r2SCAN gives migration of the fluorine interstitial in cubic AlAs (path: the lowest for long-range travel, charge -1) (remark: not checked against measurements) a migration energy barrier of 1.39 eV, a volume of migration, defined as +∂E_m/∂p of 1.9 Å^3, a dE_m/dε for in-plane biaxial strain, (001) plane (ε > 0 in tension, min. over orientations) of -93 meV/%, a dE_m/dε for in-plane biaxial strain, (001) plane (ε > 0 in tension, max. over orientations) of 32 meV/%, a lowest (signed) strain coefficient of the migration energy among orientations, under uniaxial tension along [110] of -114 meV/% and a max. dE_m/dε over orientations (uniaxial stress ∥ [110], tensile ε > 0) of 22 meV/%.
r2SCAN ΔSCF on r2SCAN+rVV10 geometries gives a C atom (in C10H31N5Ta; bonded to 3 H and N; one of 10 alike) of reacted Ta(NMe2)5 (turned into C10H31N5Ta (with H from the slab, on O)) on hydroxylated α-cristobalite SiO2(101) (single silanols, 4.9 OH/nm²) (surface coverage 0.61 nm⁻²) (remark: its lab check passed, but had no case like this; other products may be lower) a C 1s binding energy (referenced to the vacuum level of the adsorbate-free surface, calibrated to one measured line) of 290.88 eV.
HSE06 + Boltzmann transport with a constant mean free path predicts that ScCuGe [P-62m] (r2SCAN-relaxed structure) (remark: the same calculation in r2SCAN missed its lab check; the mean Hall coefficient's sign depends on the scattering that is assumed; so anisotropic that a polycrystal's value can lie far from the mean) has an initial slope dρ_H/dB of the ordinary Hall resistivity for B ∥ a at 295 K (negative if electron-like) of -24.8 ×10⁻¹⁰ m³/C, an ordinary part of the weak-field Hall coefficient at 295 K for H//c (R_H < 0 if electron-like) of 41.8 ×10⁻¹⁰ m³/C and an orientationally averaged weak-field ordinary Hall coefficient at 295 K of -2.57 ×10⁻¹⁰ m³/C.
r2SCAN predicts that an interstitial sodium atom (Na_i) in t-ZrO2 has a Bader charge of the Na atom in charge state +1 of 0.82 e.
optB88-vdW//r2SCAN+rVV10 gives SiH3Cl adsorbed on H–Si(110) (every top-layer Si singly H-terminated) (surface cell area 1.25 nm²) (remark: not checked against measurements) a molecular ΔE_ads (negative for binding) of -0.29 eV.
LAK predicts that N on O's site in a stack of amorphous SiO2 between W(110) electrodes with 1.8 more O per nm² (9.2 Å from the electrode's outer plane at interface 1, in the amorphous SiO2, at a site bonded to 2 Si, 8.8×10¹³ per cm²) (remark: one site in one model) has an equilibrium defect charge state at the electrode's Fermi level of -1 e.
r2SCAN+rVV10 predicts that the reaction Mn(NH3)* + NH3(g) → Mn(NH3)2* at a top Mn atom (originally bonded to 5 Cl) on MnCl2(10-14) surface (1.58 nm² supercell) (remark: not checked against measurements) has a reaction energy for uptake of the ligand of -0.76 eV.
LAK on r2SCAN geometries predicts that an In atom (bonded to 6 O; 2.54 Å from the defect) at interstitial H (charge +1; as a hydroxyl; nearest metals Zn at 2.2 Å, In at 2.5 Å, In at 2.6 Å, Ga at 2.6 Å and In at 2.7 Å) in InGaZnO4 in the amorphous phase (remark: such values missed their lab check, which had only other elements; a learned potential made the glass) has a ¹¹⁵In quadrupolar coupling constant C_Q of -97 MHz.
HSE06-D3(BJ)//r2SCAN+rVV10 predicts that the reaction SiMe3(NMe2) → SiMe3* + NMe2* (dissociative adsorption) on bare β-Ga2O3(010) (1.37 nm² supercell) (remark: not checked against measurements) has an E_ads of the unreacted molecule (negative = bound) of -2.04 eV and an energy of reaction, from isolated reactants to product of -3.53 eV.
HSE06-D3(BJ)//r2SCAN+rVV10 gives the reaction Si3H8(g) + H* → SiH3* + Si2H6(g) (exchange with a surface group; the molecule's Si atom gives one of its own H atoms to the leaving group, and takes the surface's) at a surface Si atom on H-terminated Si(001)-(2×1) with one subsurface P atom directly below the reaction site (2.36 nm² supercell) (remark: not checked against measurements; its electronic state is in doubt; other bonds change too) an energy barrier measured from the adsorbed state of 1.78 eV, a TS energy vs. separated reactants of 1.11 eV, a reverse barrier from the adsorbed products of 1.86 eV and an energetic span δE, max(E_j − E_i) with state j after state i, desorption included of 1.78 eV.
rev-vdW-DF2 gives SiH4(ads) → SiH3(ads) + H(ads) on Si-terminated tetragonal MoSi2(112) (remark: this method missed its lab check) an E_TS − E_IS, with the adsorbed reactant as initial state of 0.46 eV and a TS energy vs. gas-phase reactant of 0.23 eV.
LDA on r2SCAN+rVV10 geometries gives a shorted capacitor of polar (Pca21) HfO2 (001) between Co-ended CoSi2(001) electrodes (8 cation planes thick, fluorite-type CoSi2 strained to fit the film, abrupt single-domain model, polarization counted from cubic fluorite) (remark: not checked against measurements; the electrode is strained by up to 5.6%) a through-thickness electric field in the film (positive along P, negative against it) of 6.4 MV/cm.